{"formula": "clean Cu(100)", "case": "ordered monolayer of the alkyne C12H5F17 (R-C≡CH → RCC* + ½ H2, R = 1H,1H,2H,2H-perfluorodecyl), 3.16 molecules per nm², 1 per cell", "xc": "rev-vdW-DF2", "remark": "this kind of calculation missed its lab check; such tilts were far too large", "tilt of the tails from the surface normal [degrees]": 43}
{"formula": "bare β-Ga2O3(010)", "case": "ordered monolayer of the thiol C18H38S (R-SH → RS* + H*, R = octadecyl, H* on a surface anion), 1.46 molecules per nm², 1 per cell", "xc": "rev-vdW-DF2", "remark": "this kind of calculation missed its lab check; such tilts were far too large; includes a rearrangement of the surface", "tilt of the tails from the surface normal [degrees]": 75}